Simulation summary

Ca3CoC4 in C2/m / PET-OMat-S (machine-learned potential) (remark: doubtful: it relaxed to a cell whose proportions differ from the given one's by over 8%) / lowest optical phonon at the zone centre (negative if imaginary): 99.92 cm⁻¹
BiSO3F in P21/m / evGW@r2SCAN / calculated smallest direct gap: 6.020 eV
Hg6S3Se2Te in R3m / r2SCAN / volume: 28.7 Å³/atom
Mg2Cd3S5 in R-3m / TASK / calculated band gap: 2.32 eV